HSE06-D3(BJ)//r²SCAN+rVV10 with a ωB97M-V cluster correction run on α-cristobalite SiO2(101) terminated by 4.9 non-geminal single silanol groups per nm², reaction O-WCl4* + BH3 → O-WHCl3* + BH2Cl (ligand swap with a co-reactant; following O-H* + WCl5 → O-WCl4* + HCl; the grafted W is bonded to one O and one OH of the surface), 1.63 nm² surface cell (remark: not checked against measurements; a lower path may exist) finished: activation energy from the adsorbed state = 0.60 eV, ETS relative to separated reactants = -0.25 eV, reverse barrier (from the adsorbed state) = 0.64 eV, overall kinetic barrier for reaction and desorption (largest cumulative climb between any state and a later one) = 0.88 eV